{"formula": "SiH3OCH(CH2N(CH3)2)(CH3) on Si-terminated NiSi2(111)", "xc": "optB88-vdW//rev-vdW-DF2", "remark": "the same calculation in rev-vdW-DF2 missed its lab check; some starts fell apart, so it may be short-lived", "adsorption energy (negative if bound) [eV]": -1.02, "formation energy (against CH4(g), NH3(g), H2O(g), SiH4(g) and H2(g)) [eV]": 2.71}